Calculations on Cu8TiZrSc2 in I4/mmm (in the Sc2ZrTiAg8 lattice) with DFT (r2SCAN) yield a lowest zone-center optical phonon frequency (negative if imaginary) of 26.75 cm-1. With MACE-MPA-0 (machine-learned potential), we obtain for AlGa2BSb4 in P3m1 (-2% (0001) biaxial strain) (remark: without LO-TO splitting) a highest-frequency Γ mode without LO–TO splitting of 451 cm-1. With DFT (r2SCAN), we obtain for LaYTa2O8 in P2 (-2.4% biaxial strain in the (001) plane) a largest Ta–ligand distance in the first coordination shell of 2.255 angstrom and a relative change in the (001) interplanar spacing of 1.888 %. With SevenNet-l3i5 (machine-learned potential), we obtain for ZnCoHf in Cmcm (remark: without LO-TO splitting) a highest-frequency Γ mode without LO–TO splitting of 251 cm-1. Calculations on Pd5ZnTa4 in Cmmm with r2SCAN+rVV10 yield a N(E) within ~0.2 eV of EF of 0.742 states/eV per atom. With hybrid DFT (HSE06), we obtain for Ca2Pb3O8 in C2/m (at 15 GPa) a computed direct band gap of 3.095 eV. Calculations on Nb8AsP7 in Cmm2 (under 12 GPa) with N12 yield a volume of 15 A^3/atom. Calculations on Rb2SrCaAs2 in P-4m2 with rev-vdW-DF2 yield a volume of 38 A^3/atom.